compound	symmetry	theory	rigidity modulus [GPa]	Young's modulus [GPa]
Nd4PTe3	Cmmm, orthorhombic	r2SCAN meta-GGA	36	90